{"compound": "monoclinic K₂Se₃Te", "space_group": "P2₁/c", "method": "G0W0 with spin-orbit coupling", "calculated VBM–CBM gap [eV]": 3.0}
{"compound": "trigonal metaboric acid", "space_group": "P3₂", "method": "r²SCAN+rVV10", "magnetization M [Bohr magnetons per atom]": 0.0}
{"compound": "orthorhombic In₃N₂Sr₂", "space_group": "Immm", "method": "r2SCAN", "enthalpy of formation [eV atom⁻¹]": -0.5}
{"compound": "tetragonal caesium uranate", "space_group": "I4/mmm", "method": "HSE06", "magnetization M [Bohr magnetons per atom]": 0.0}